Relaxed structures from a DFT study of the reaction O-AlEt2* + H2O → O-AlEt(OH)* + C2H6 (co-reactant's ligand exchange; following O-H* + AlEt3 → O-AlEt2* + C2H6; the grafted Al is bonded to one O and one OH of the surface) on amorphous Ta2O5 with 4.7 OH per nm²

They can include metastable forms and reference structures, such as a clean host or a free molecule. Learned potentials proposed many of the starting structures, and made any amorphous part.

A slab (AlC4H23O67Ta24), relaxed in r2SCAN+rVV10 with the first 49 atoms held:
119
Lattice="11.1278 0 0 -0.443 11.4116 0 0 0 27.5" pbc="T T F"
H 3.724 9.519 6
H 2.882 7.387 6.176
O 2.842 9.295 6.318
O 2.924 6.495 6.567
H 0.595 9.244 6.573
H 1.854 0.684 7.546
O 0.745 9.534 7.479
H 6.773 5.905 7.679
O 9.882 7.999 7.74
O 7.698 6.181 7.752
O 4.599 10.291 7.785
O 2.536 0.328 8.125
O 4.84 5.154 8.054
Ta 2.679 9.712 8.248
Ta 3.183 6.081 8.387
O 7.596 0.341 8.471
O 9.711 10.951 8.577
H 5.228 4.593 8.747
O 1.61 5.16 8.701
O 10.525 2.332 8.774
O 10.202 5.142 8.752
Ta 9.133 6.652 8.841
O 3.209 7.957 8.753
Ta 5.841 0.005 9.033
O 1.934 2.64 8.963
Ta 10.502 9.309 9.037
O 4.866 1.625 9.154
Ta 9.224 1.087 9.33
Ta 0.371 3.85 9.551
O 7.918 2.576 9.663
O 1.227 9.525 9.707
Ta 3.028 1.444 9.814
O 8.508 8.423 9.819
O 3.427 10.754 9.916
O -0.254 7.551 10.129
O 3.652 5.793 10.381
O 8.093 5.995 10.474
O 5.946 4.169 10.618
O 5.814 10.594 10.649
Ta 7.89 4.029 10.814
O 9.86 3.814 10.904
O 9.649 0.663 11.041
O 5.704 8.032 10.97
O 10.435 9.963 11.014
O 1.763 1.004 11.234
O 3.557 2.826 11.165
O 1.224 3.877 11.188
Ta 7.494 7.897 11.373
O 2.809 8.551 11.393
Ta 4.336 4.602 11.541
Ta 0.82 8.463 11.52
Ta 4.384 9.52 11.631
Ta 0.233 0.008 12.218
O 1.219 6.704 12.299
O 7.729 9.396 12.47
O 3.766 11.227 12.513
O -0.058 2.032 12.565
O 7.979 3.51 12.576
Ta 1.929 2.715 12.724
O 1.008 9.996 12.706
O 10.279 8.085 12.754
O 5.398 5.47 12.893
Ta 9.992 3.566 13.019
O 2.931 4.603 12.959
O 9.955 5.416 13.013
O 7.726 6.829 13.004
O 4.833 9.025 13.355
O 3.518 2.31 13.738
O 9.716 11.1 13.696
O 1.613 0.867 13.754
O 0.788 3.923 13.852
Ta 1.724 5.878 13.883
Ta 3.469 0.363 14.092
Ta 9.675 7.001 14.1
O 2.965 7.236 14.184
Ta 8.218 10.146 14.174
O 6.716 11.296 14.225
Ta 6.522 5.939 14.318
O 9.337 3.143 14.731
O 0.191 6.591 14.934
O 8.694 8.478 14.969
O 2.879 10.074 15.01
O 8.352 5.712 15.19
O 5.622 7.208 15.216
Ta 3.989 8.524 15.188
O 6.354 4.27 15.274
O 4.838 0.823 15.432
H 2.983 4.337 15.682
O 2.48 5.157 15.773
Ta 6.549 0.36 16.028
Ta 8.04 3.831 16.024
O 5.38 9.751 16.169
O 8.034 10.761 16.154
O 7.395 2.038 16.266
H 10.839 4.222 16.27
O 3.399 7.748 16.755
H 4.413 3.294 16.851
O 10.1 4.159 16.892
H 8.308 10.215 16.894
H 5.52 9.456 17.078
Al 2.912 6.113 17.319
H 5.357 5.528 17.504
H 10.25 4.804 17.598
H 0.438 6.549 17.689
O 7.806 4.39 17.842
O 6.433 0.054 17.945
C 4.393 3.607 17.9
C 4.482 5.135 18.044
H 6.904 4.588 18.138
H 3.471 3.214 18.34
H 5.215 3.062 18.383
C 1.235 6.198 18.362
H 6.823 0.682 18.559
H 0.963 5.179 18.678
H 4.629 5.406 19.098
H 1.561 8.134 19.308
C 1.305 7.111 19.593
H 0.367 7.156 20.155
H 2.076 6.775 20.292

A slab (AlC4H23O67Ta24), relaxed in r2SCAN+rVV10 with the first 49 atoms held:
119
Lattice="11.1278 0 0 -0.443 11.4116 0 0 0 27.5" pbc="T T F"
H 3.724 9.519 6
H 2.882 7.387 6.176
O 2.842 9.295 6.318
O 2.924 6.495 6.567
H 0.595 9.244 6.573
H 1.854 0.684 7.546
O 0.745 9.534 7.479
H 6.773 5.905 7.679
O 9.882 7.999 7.74
O 7.698 6.181 7.752
O 4.599 10.291 7.785
O 2.536 0.328 8.125
O 4.84 5.154 8.054
Ta 2.679 9.712 8.248
Ta 3.183 6.081 8.387
O 7.596 0.341 8.471
O 9.711 10.951 8.577
H 5.228 4.593 8.747
O 1.61 5.16 8.701
O 10.525 2.332 8.774
O 10.202 5.142 8.752
Ta 9.133 6.652 8.841
O 3.209 7.957 8.753
Ta 5.841 0.005 9.033
O 1.934 2.64 8.963
Ta 10.502 9.309 9.037
O 4.866 1.625 9.154
Ta 9.224 1.087 9.33
Ta 0.371 3.85 9.551
O 7.918 2.576 9.663
O 1.227 9.525 9.707
Ta 3.028 1.444 9.814
O 8.508 8.423 9.819
O 3.427 10.754 9.916
O -0.254 7.551 10.129
O 3.652 5.793 10.381
O 8.093 5.995 10.474
O 5.946 4.169 10.618
O 5.814 10.594 10.649
Ta 7.89 4.029 10.814
O 9.86 3.814 10.904
O 9.649 0.663 11.041
O 5.704 8.032 10.97
O 10.435 9.963 11.014
O 1.763 1.004 11.234
O 3.557 2.826 11.165
O 1.224 3.877 11.188
Ta 7.494 7.897 11.373
O 2.809 8.551 11.393
Ta 4.336 4.602 11.544
Ta 0.821 8.462 11.519
Ta 4.385 9.52 11.63
Ta 0.238 0.004 12.218
O 1.219 6.706 12.298
O 7.728 9.395 12.471
O 3.772 11.231 12.512
O -0.052 2.029 12.566
O 7.98 3.509 12.572
Ta 1.933 2.715 12.727
O 10.271 8.084 12.741
O 1.006 9.992 12.709
O 5.402 5.45 12.907
Ta 9.996 3.564 12.999
O 2.924 4.605 12.958
O 9.959 5.411 13.018
O 7.722 6.824 13.008
O 4.839 9.027 13.352
O 3.524 2.318 13.734
O 9.719 11.102 13.696
O 1.625 0.867 13.756
O 0.782 3.918 13.863
Ta 1.729 5.887 13.886
Ta 3.484 0.372 14.095
Ta 9.675 7.007 14.095
O 2.973 7.239 14.18
Ta 8.22 10.148 14.173
O 6.727 11.305 14.225
Ta 6.528 5.924 14.332
O 9.314 3.115 14.704
O 0.196 6.613 14.925
O 8.698 8.481 14.97
O 2.894 10.083 15.008
O 8.374 5.714 15.202
O 5.618 7.196 15.219
Ta 4.001 8.527 15.191
O 6.391 4.268 15.297
O 4.858 0.838 15.427
H 2.986 4.363 15.712
O 2.459 5.171 15.78
Ta 6.567 0.377 16.03
Ta 8.097 3.834 16.03
H 10.902 4.012 16.03
O 5.399 9.752 16.157
O 8.043 10.76 16.155
O 7.431 2.039 16.282
O 10.264 4.166 16.745
O 3.381 7.769 16.75
H 4.428 3.377 16.874
H 8.303 10.2 16.89
H 5.533 9.464 17.069
H 10.597 4.932 17.246
Al 2.852 6.148 17.327
H 0.351 6.609 17.516
O 7.882 4.344 17.842
H 5.294 5.547 17.812
O 6.427 0.046 17.943
C 4.305 3.633 17.933
C 4.334 5.152 18.166
H 3.366 3.181 18.269
C 1.106 6.306 18.259
H 5.114 3.109 18.455
H 6.732 0.717 18.558
H 8.467 4.415 18.597
H 0.824 5.311 18.642
H 1.372 8.309 19.065
H 4.332 5.347 19.247
C 1.098 7.312 19.418
H 0.127 7.4 19.916
H 1.826 7.036 20.185

A slab (AlC4H23O67Ta24), relaxed in r2SCAN+rVV10 with the first 49 atoms held:
119
Lattice="11.1278 0 0 -0.443 11.4116 0 0 0 27.5" pbc="T T F"
H 3.724 9.519 6
H 2.882 7.387 6.176
O 2.842 9.295 6.318
O 2.924 6.495 6.567
H 0.595 9.244 6.573
H 1.854 0.684 7.546
O 0.745 9.534 7.479
H 6.773 5.905 7.679
O 9.882 7.999 7.74
O 7.698 6.181 7.752
O 4.599 10.291 7.785
O 2.536 0.328 8.125
O 4.84 5.154 8.054
Ta 2.679 9.712 8.248
Ta 3.183 6.081 8.387
O 7.596 0.341 8.471
O 9.711 10.951 8.577
H 5.228 4.593 8.747
O 1.61 5.16 8.701
O 10.525 2.332 8.774
O 10.202 5.142 8.752
Ta 9.133 6.652 8.841
O 3.209 7.957 8.753
Ta 5.841 0.005 9.033
O 1.934 2.64 8.963
Ta 10.502 9.309 9.037
O 4.866 1.625 9.154
Ta 9.224 1.087 9.33
Ta 0.371 3.85 9.551
O 7.918 2.576 9.663
O 1.227 9.525 9.707
Ta 3.028 1.444 9.814
O 8.508 8.423 9.819
O 3.427 10.754 9.916
O -0.254 7.551 10.129
O 3.652 5.793 10.381
O 8.093 5.995 10.474
O 5.946 4.169 10.618
O 5.814 10.594 10.649
Ta 7.89 4.029 10.814
O 9.86 3.814 10.904
O 9.649 0.663 11.041
O 5.704 8.032 10.97
O 10.435 9.963 11.014
O 1.763 1.004 11.234
O 3.557 2.826 11.165
O 1.224 3.877 11.188
Ta 7.494 7.897 11.373
O 2.809 8.551 11.393
Ta 4.333 4.608 11.543
Ta 0.827 8.458 11.522
Ta 4.386 9.517 11.634
Ta 0.23 0.002 12.221
O 1.223 6.706 12.302
O 7.721 9.394 12.484
O 3.751 11.227 12.507
O -0.056 2.029 12.554
O 8.011 3.525 12.587
Ta 1.947 2.703 12.719
O 1.016 10 12.704
O 10.277 8.107 12.764
O 5.39 5.508 12.87
Ta 10.051 3.603 12.971
O 2.938 4.592 12.956
O 9.971 5.447 12.98
O 7.729 6.826 12.996
O 4.828 9.031 13.35
O 3.522 2.29 13.743
O 9.717 11.093 13.705
O 1.6 0.868 13.754
O 0.794 3.929 13.819
Ta 1.742 5.884 13.897
Ta 3.447 0.34 14.089
Ta 9.68 7.008 14.096
O 2.989 7.238 14.157
Ta 8.202 10.164 14.179
O 6.766 11.37 14.227
Ta 6.504 5.949 14.31
O 9.403 3.197 14.745
O 0.202 6.611 14.917
O 8.659 8.461 14.984
O 2.862 10.062 15.023
O 8.343 5.703 15.172
O 5.626 7.226 15.224
Ta 3.975 8.522 15.211
O 6.298 4.298 15.259
O 4.812 0.769 15.441
H 2.985 4.302 15.673
O 2.546 5.16 15.737
Ta 8.027 3.748 15.884
Ta 6.506 0.301 16.06
O 5.404 9.717 16.136
O 7.363 2.02 16.208
O 7.984 10.712 16.186
O 3.347 7.73 16.74
H 7.718 7.96 16.66
H 5.993 9.176 16.723
H 8.196 10.125 16.922
H 4.504 3.317 17.03
Al 2.893 6.086 17.326
H 5.382 5.638 17.541
O 7.282 8.292 17.465
O 8.574 4.221 17.621
H 0.411 6.508 17.624
H 9.321 4.764 17.896
H 6.934 7.519 17.923
O 6.392 0.195 17.962
C 4.559 3.705 18.053
C 4.514 5.24 18.089
C 1.175 6.101 18.301
H 5.479 3.292 18.484
H 0.88 5.058 18.494
H 6.9 0.644 18.639
H 3.727 3.264 18.61
H 4.646 5.58 19.125
H 1.451 7.936 19.447
C 1.187 6.89 19.617
H 0.223 6.884 20.137
H 1.925 6.488 20.317

A slab (AlC4H23O67Ta24), relaxed in r2SCAN+rVV10 with the first 49 atoms held:
119
Lattice="11.1278 0 0 -0.443 11.4116 0 0 0 27.5" pbc="T T F"
H 3.724 9.519 6
H 2.882 7.387 6.176
O 2.842 9.295 6.318
O 2.924 6.495 6.567
H 0.595 9.244 6.573
H 1.854 0.684 7.546
O 0.745 9.534 7.479
H 6.773 5.905 7.679
O 9.882 7.999 7.74
O 7.698 6.181 7.752
O 4.599 10.292 7.785
O 2.536 0.328 8.125
O 4.84 5.154 8.054
Ta 2.679 9.712 8.248
Ta 3.183 6.081 8.387
O 7.596 0.341 8.471
O 9.711 10.951 8.577
H 5.228 4.592 8.747
O 1.61 5.16 8.701
O 10.525 2.332 8.774
O 10.202 5.142 8.752
Ta 9.133 6.652 8.841
O 3.209 7.957 8.753
Ta 5.841 0.005 9.033
O 1.934 2.64 8.963
Ta 10.502 9.309 9.037
O 4.866 1.625 9.154
Ta 9.224 1.087 9.33
Ta 0.372 3.85 9.551
O 7.918 2.576 9.663
O 1.227 9.526 9.707
Ta 3.028 1.444 9.814
O 8.508 8.423 9.819
O 3.427 10.754 9.916
O -0.254 7.551 10.128
O 3.652 5.792 10.381
O 8.093 5.994 10.474
O 5.946 4.169 10.618
O 5.814 10.594 10.649
Ta 7.89 4.029 10.814
O 9.86 3.814 10.904
O 9.649 0.663 11.041
O 5.704 8.032 10.97
O 10.435 9.963 11.014
O 1.763 1.004 11.234
O 3.557 2.826 11.165
O 1.224 3.877 11.188
Ta 7.494 7.897 11.373
O 2.809 8.551 11.393
Ta 4.333 4.61 11.546
Ta 0.825 8.458 11.525
Ta 4.371 9.545 11.657
Ta 0.234 0.005 12.211
O 1.234 6.712 12.321
O -0.064 2.037 12.535
O 7.743 9.396 12.471
O 8.013 3.534 12.595
O 3.713 11.177 12.598
Ta 1.95 2.696 12.71
O 0.998 9.989 12.712
O 10.278 8.095 12.756
O 5.398 5.491 12.882
Ta 10.047 3.596 12.976
O 2.938 4.591 12.957
O 10.005 5.438 12.975
O 7.739 6.822 12.999
O 4.865 8.999 13.357
O 1.577 0.869 13.717
O 3.524 2.287 13.73
O 9.732 11.104 13.71
O 0.804 3.911 13.836
Ta 1.732 5.864 13.905
Ta 9.689 6.999 14.097
Ta 3.416 0.369 14.193
O 2.998 7.202 14.192
Ta 8.245 10.124 14.17
O 6.758 11.282 14.234
Ta 6.529 5.927 14.311
O 9.415 3.164 14.759
O 0.203 6.612 14.93
O 8.708 8.458 14.985
O 2.907 10.021 15.027
O 8.375 5.657 15.144
O 5.679 7.211 15.228
Ta 4.026 8.486 15.181
O 6.315 4.276 15.279
O 4.893 0.788 15.433
H 2.821 4.263 15.775
O 2.492 5.17 15.779
Ta 8.046 3.753 15.895
Ta 6.575 0.302 16.041
H 1.415 0.755 16.156
O 2.349 0.996 16.184
O 5.415 9.721 16.187
O 8.076 10.725 16.171
O 7.394 2.001 16.258
H 4.393 3.271 16.843
O 3.467 7.727 16.766
H 8.313 10.124 16.882
H 2.739 0.596 16.969
H 5.576 9.38 17.076
Al 2.932 6.113 17.339
H 0.173 4.611 17.527
O 8.523 4.213 17.643
H 5.369 5.427 17.709
H 0.622 7.074 17.774
C 4.335 3.54 17.904
O 6.447 0.042 17.968
H 9.336 4.591 18.008
C 4.418 5.06 18.118
H 3.399 3.126 18.294
C 1.231 6.34 18.318
H 5.149 2.993 18.396
C 0.425 5.051 18.5
H 6.825 0.687 18.571
H 0.983 4.286 19.048
H 10.628 5.212 19.077
H 4.477 5.266 19.195
H 1.425 6.79 19.299

A slab (AlC2H17O67Ta24), relaxed in r2SCAN+rVV10 with the first 49 atoms held:
111
Lattice="11.1278 0 0 -0.443 11.4116 0 0 0 27.5" pbc="T T F"
H 3.724 9.519 6
H 2.882 7.387 6.176
O 2.842 9.295 6.318
O 2.924 6.495 6.567
H 0.595 9.244 6.573
H 1.854 0.684 7.546
O 0.745 9.534 7.479
H 6.773 5.905 7.679
O 9.882 7.999 7.74
O 7.698 6.181 7.752
O 4.599 10.291 7.785
O 2.536 0.328 8.125
O 4.84 5.154 8.054
Ta 2.679 9.712 8.248
Ta 3.183 6.081 8.387
O 7.596 0.341 8.471
O 9.711 10.951 8.577
H 5.228 4.593 8.747
O 1.61 5.16 8.701
O 10.525 2.332 8.774
O 10.202 5.142 8.752
Ta 9.133 6.652 8.841
O 3.209 7.957 8.753
Ta 5.841 0.005 9.033
O 1.934 2.64 8.963
Ta 10.502 9.309 9.037
O 4.866 1.625 9.154
Ta 9.224 1.087 9.33
Ta 0.371 3.85 9.551
O 7.918 2.576 9.663
O 1.227 9.525 9.707
Ta 3.028 1.444 9.814
O 8.508 8.423 9.819
O 3.427 10.754 9.916
O -0.254 7.551 10.129
O 3.652 5.793 10.381
O 8.093 5.995 10.474
O 5.946 4.169 10.618
O 5.814 10.594 10.649
Ta 7.89 4.029 10.814
O 9.86 3.814 10.904
O 9.649 0.663 11.041
O 5.704 8.032 10.97
O 10.435 9.963 11.014
O 1.763 1.004 11.234
O 3.557 2.826 11.165
O 1.224 3.877 11.188
Ta 7.494 7.897 11.373
O 2.809 8.551 11.393
Ta 4.337 4.613 11.548
Ta 0.823 8.457 11.522
Ta 4.385 9.52 11.63
Ta 0.229 0.004 12.219
O 1.221 6.703 12.303
O 7.724 9.4 12.471
O 3.752 11.225 12.502
O -0.058 2.031 12.555
O 8.005 3.509 12.583
Ta 1.944 2.706 12.716
O 10.267 8.09 12.745
O 1.006 9.995 12.707
O 5.389 5.527 12.869
Ta 10.034 3.591 12.984
O 2.939 4.591 12.964
O 9.964 5.433 12.99
O 7.724 6.834 13.004
O 4.835 9.041 13.354
O 3.524 2.287 13.723
O 9.703 11.104 13.695
O 1.597 0.866 13.753
O 0.791 3.928 13.825
Ta 1.725 5.872 13.895
Ta 3.445 0.342 14.082
Ta 9.671 7.01 14.094
O 2.991 7.221 14.146
Ta 8.207 10.145 14.174
O 6.7 11.289 14.233
Ta 6.495 5.964 14.324
O 9.38 3.179 14.754
O 0.2 6.628 14.904
O 8.692 8.479 14.973
O 2.849 10.055 14.994
O 6.276 4.291 15.229
O 8.336 5.684 15.166
O 5.616 7.247 15.225
Ta 3.963 8.509 15.18
O 4.798 0.786 15.439
H 3.013 4.396 15.738
O 2.484 5.203 15.787
Ta 7.991 3.76 15.879
Ta 6.5 0.314 16.035
O 7.32 2.022 16.239
O 5.339 9.739 16.199
O 8.006 10.745 16.159
O 3.332 7.754 16.733
H 8.302 10.205 16.896
H 5.533 9.387 17.076
H -0.16 5.444 17.287
Al 2.935 6.121 17.344
O 8.508 4.202 17.625
H -0.144 7.168 17.583
O 4.402 5.318 17.79
H 9.096 4.908 17.922
O 6.427 0.073 17.959
C 0.018 6.198 18.061
H 6.862 0.687 18.556
C 1.438 6.066 18.625
H 4.518 4.931 18.656
H 10.379 6.095 18.844
H 1.514 5.113 19.165
H 1.592 6.836 19.391

A slab (AlC2H17O67Ta24), relaxed in r2SCAN+rVV10 with the first 49 atoms held:
111
Lattice="11.1278 0 0 -0.443 11.4116 0 0 0 27.5" pbc="T T F"
H 3.724 9.519 6
H 2.882 7.387 6.176
O 2.842 9.295 6.318
O 2.924 6.495 6.567
H 0.595 9.244 6.573
H 1.854 0.684 7.546
O 0.745 9.534 7.479
H 6.773 5.905 7.679
O 9.882 7.999 7.74
O 7.698 6.181 7.752
O 4.599 10.291 7.785
O 2.536 0.328 8.125
O 4.84 5.154 8.054
Ta 2.679 9.712 8.248
Ta 3.183 6.081 8.387
O 7.596 0.341 8.471
O 9.711 10.951 8.577
H 5.228 4.593 8.747
O 1.61 5.16 8.701
O 10.525 2.332 8.774
O 10.202 5.142 8.752
Ta 9.133 6.652 8.841
O 3.209 7.957 8.753
Ta 5.841 0.005 9.033
O 1.934 2.64 8.963
Ta 10.502 9.309 9.037
O 4.866 1.625 9.154
Ta 9.224 1.087 9.33
Ta 0.371 3.85 9.551
O 7.918 2.576 9.663
O 1.227 9.525 9.707
Ta 3.028 1.444 9.814
O 8.508 8.423 9.819
O 3.427 10.754 9.916
O -0.254 7.551 10.129
O 3.652 5.793 10.381
O 8.093 5.995 10.474
O 5.946 4.169 10.618
O 5.814 10.594 10.649
Ta 7.89 4.029 10.814
O 9.86 3.814 10.904
O 9.649 0.663 11.041
O 5.704 8.032 10.97
O 10.435 9.963 11.014
O 1.763 1.004 11.234
O 3.557 2.826 11.165
O 1.224 3.877 11.188
Ta 7.494 7.897 11.373
O 2.809 8.551 11.393
Ta 4.334 4.611 11.547
Ta 0.823 8.458 11.524
Ta 4.385 9.52 11.628
Ta 0.228 0.006 12.219
O 1.226 6.706 12.311
O 7.732 9.398 12.467
O 3.752 11.223 12.501
O -0.06 2.034 12.554
O 8.008 3.517 12.588
Ta 1.944 2.705 12.718
O 1.011 10.001 12.704
O 10.282 8.094 12.759
O 5.392 5.518 12.869
Ta 10.037 3.596 12.984
O 2.938 4.594 12.965
O 9.977 5.438 12.985
O 7.731 6.832 12.999
O 4.84 9.04 13.351
O 3.524 2.286 13.718
O 9.704 11.105 13.694
O 1.594 0.87 13.755
O 0.792 3.925 13.829
Ta 1.724 5.87 13.901
Ta 3.442 0.34 14.081
Ta 9.676 7.007 14.101
O 2.978 7.23 14.166
Ta 8.21 10.143 14.174
O 6.694 11.273 14.222
Ta 6.501 5.962 14.318
O 9.386 3.187 14.76
O 0.195 6.609 14.929
O 8.69 8.476 14.97
O 2.853 10.055 14.995
O 8.344 5.683 15.153
O 5.633 7.253 15.212
Ta 3.978 8.514 15.176
O 6.276 4.307 15.256
O 4.798 0.789 15.429
H 3.03 4.396 15.761
O 2.499 5.203 15.78
Ta 7.998 3.767 15.883
Ta 6.502 0.319 16.023
O 7.321 2.02 16.208
O 5.351 9.743 16.194
O 8.013 10.754 16.153
O 3.4 7.764 16.752
H 8.304 10.218 16.895
H 5.505 9.414 17.088
Al 2.857 6.162 17.326
H 0.053 4.769 17.405
O 8.465 4.2 17.639
O 6.424 0.078 17.947
O 4.161 5.19 17.907
H 0.605 7.163 17.916
H 9.284 4.572 17.998
C 0.35 5.076 18.415
C 1.195 6.352 18.358
H 6.819 0.72 18.542
H 0.898 4.233 18.843
H 4.45 5.176 18.817
H 10.579 5.204 19.04
H 1.424 6.684 19.378

A slab (AlC2H17O67Ta24), relaxed in r2SCAN+rVV10 with the first 49 atoms held:
111
Lattice="11.1278 0 0 -0.443 11.4116 0 0 0 27.5" pbc="T T F"
H 3.724 9.519 6
H 2.882 7.387 6.176
O 2.842 9.295 6.318
O 2.924 6.495 6.567
H 0.595 9.244 6.573
H 1.854 0.684 7.546
O 0.745 9.534 7.479
H 6.773 5.905 7.679
O 9.882 7.999 7.74
O 7.698 6.181 7.752
O 4.599 10.291 7.785
O 2.536 0.328 8.125
O 4.84 5.154 8.054
Ta 2.679 9.712 8.248
Ta 3.183 6.081 8.387
O 7.596 0.341 8.471
O 9.711 10.951 8.577
H 5.228 4.593 8.747
O 1.61 5.16 8.701
O 10.525 2.332 8.774
O 10.202 5.142 8.752
Ta 9.133 6.652 8.841
O 3.209 7.957 8.753
Ta 5.841 0.005 9.033
O 1.934 2.64 8.963
Ta 10.502 9.309 9.037
O 4.866 1.625 9.154
Ta 9.224 1.087 9.33
Ta 0.371 3.85 9.551
O 7.918 2.576 9.663
O 1.227 9.525 9.707
Ta 3.028 1.444 9.814
O 8.508 8.423 9.819
O 3.427 10.754 9.916
O -0.254 7.551 10.129
O 3.652 5.793 10.381
O 8.093 5.995 10.474
O 5.946 4.169 10.618
O 5.814 10.594 10.649
Ta 7.89 4.029 10.814
O 9.86 3.814 10.904
O 9.649 0.663 11.041
O 5.704 8.032 10.97
O 10.435 9.963 11.014
O 1.763 1.004 11.234
O 3.557 2.826 11.165
O 1.224 3.877 11.188
Ta 7.494 7.897 11.373
O 2.809 8.551 11.393
Ta 4.332 4.61 11.548
Ta 0.819 8.459 11.525
Ta 4.385 9.514 11.63
Ta 0.227 0.005 12.221
O 1.225 6.733 12.343
O 7.712 9.399 12.473
O 3.754 11.208 12.508
O -0.05 2.035 12.556
O 8.011 3.518 12.588
Ta 1.954 2.706 12.719
O 10.244 8.092 12.726
O 0.999 9.995 12.714
O 5.385 5.511 12.877
Ta 10.039 3.593 12.981
O 2.928 4.59 12.953
O 9.985 5.432 12.993
O 7.719 6.822 12.997
O 4.832 9.016 13.354
O 3.544 2.267 13.688
O 9.693 11.108 13.691
O 1.597 0.866 13.765
O 0.802 3.918 13.857
Ta 1.726 5.863 13.922
Ta 3.443 0.334 14.084
Ta 9.664 7.019 14.087
O 3.041 7.139 14.207
Ta 8.197 10.149 14.175
O 6.683 11.284 14.236
Ta 6.5 5.95 14.319
O 9.387 3.163 14.748
O 0.177 6.661 14.907
O 8.677 8.483 14.968
O 2.86 10.03 14.98
O 8.346 5.674 15.16
O 5.648 7.241 15.234
Ta 3.99 8.503 15.189
O 6.288 4.295 15.261
O 4.788 0.778 15.447
O 2.355 5.227 15.846
Ta 8.015 3.757 15.882
Ta 6.496 0.32 16.042
H 1.89 4.425 16.112
O 7.323 2.025 16.243
O 5.35 9.732 16.204
O 8.001 10.753 16.161
O 3.367 7.767 16.753
H 8.284 10.209 16.901
H 5.495 9.416 17.106
Al 2.894 6.163 17.389
H 4.789 4.456 17.474
O 8.584 4.173 17.617
H 6.029 6.635 17.711
O 6.407 0.066 17.959
H 9.021 4.938 17.999
C 4.429 5.219 18.176
H 0.884 6.998 18.265
O 1.463 6.241 18.352
H 6.8 0.681 18.583
C 5.6 6.128 18.582
H 4.084 4.664 19.057
H 6.412 5.579 19.072
H 5.283 6.913 19.276

A slab (AlC2H17O67Ta24), relaxed in r2SCAN+rVV10 with the first 49 atoms held:
111
Lattice="11.1278 0 0 -0.443 11.4116 0 0 0 27.5" pbc="T T F"
H 3.724 9.519 6
H 2.882 7.387 6.176
O 2.842 9.295 6.318
O 2.924 6.495 6.567
H 0.595 9.244 6.573
H 1.854 0.684 7.546
O 0.745 9.534 7.479
H 6.773 5.905 7.679
O 9.882 7.999 7.74
O 7.698 6.181 7.752
O 4.599 10.292 7.785
O 2.536 0.328 8.125
O 4.84 5.154 8.054
Ta 2.679 9.712 8.248
Ta 3.183 6.081 8.387
O 7.596 0.341 8.471
O 9.711 10.951 8.577
H 5.228 4.592 8.747
O 1.61 5.16 8.701
O 10.525 2.332 8.774
O 10.202 5.142 8.752
Ta 9.133 6.652 8.841
O 3.209 7.957 8.753
Ta 5.841 0.005 9.033
O 1.934 2.64 8.963
Ta 10.502 9.309 9.037
O 4.866 1.625 9.154
Ta 9.224 1.087 9.33
Ta 0.372 3.85 9.551
O 7.918 2.576 9.663
O 1.227 9.526 9.707
Ta 3.028 1.444 9.814
O 8.508 8.423 9.819
O 3.427 10.754 9.916
O -0.254 7.551 10.128
O 3.652 5.792 10.381
O 8.093 5.994 10.474
O 5.946 4.169 10.618
O 5.814 10.594 10.649
Ta 7.89 4.029 10.814
O 9.86 3.814 10.904
O 9.649 0.663 11.041
O 5.704 8.032 10.97
O 10.435 9.963 11.014
O 1.763 1.004 11.234
O 3.557 2.826 11.165
O 1.224 3.877 11.188
Ta 7.494 7.897 11.373
O 2.809 8.551 11.393
Ta 4.334 4.612 11.547
Ta 0.823 8.458 11.524
Ta 4.385 9.52 11.627
Ta 0.227 0.006 12.219
O 1.225 6.708 12.315
O 7.731 9.398 12.467
O 3.751 11.221 12.501
O -0.06 2.034 12.554
O 8.007 3.518 12.588
Ta 1.944 2.705 12.717
O 1.01 10 12.704
O 10.28 8.094 12.758
O 5.391 5.524 12.866
Ta 10.036 3.595 12.986
O 2.939 4.594 12.967
O 9.979 5.437 12.986
O 7.733 6.831 12.998
O 4.841 9.04 13.35
O 3.524 2.283 13.716
O 9.703 11.105 13.694
O 1.592 0.869 13.755
O 0.793 3.925 13.83
Ta 1.722 5.868 13.903
Ta 3.439 0.336 14.081
Ta 9.675 7.007 14.1
O 2.982 7.223 14.169
Ta 8.209 10.142 14.174
O 6.69 11.268 14.221
Ta 6.501 5.962 14.315
O 9.387 3.189 14.761
O 0.194 6.614 14.929
O 8.689 8.475 14.971
O 2.853 10.05 14.992
O 8.342 5.68 15.154
O 5.637 7.254 15.212
Ta 3.981 8.512 15.174
O 6.27 4.305 15.25
O 4.793 0.786 15.43
H 3.001 4.397 15.787
O 2.479 5.21 15.793
Ta 7.99 3.764 15.879
Ta 6.498 0.315 16.02
O 7.317 2.018 16.199
O 5.351 9.742 16.195
O 8.012 10.756 16.152
O 3.41 7.766 16.754
H 8.305 10.223 16.895
H 5.496 9.416 17.092
H -0.074 5.027 17.289
Al 2.842 6.175 17.335
O 8.433 4.192 17.643
O 6.423 0.081 17.946
O 4.126 5.183 17.926
H 9.22 4.634 17.995
H 0.678 7.318 17.97
C 0.223 5.238 18.322
C 1.185 6.427 18.361
H 6.815 0.727 18.538
H 0.675 4.322 18.713
H 4.416 5.17 18.836
H 10.451 5.428 18.931
H 1.425 6.667 19.404
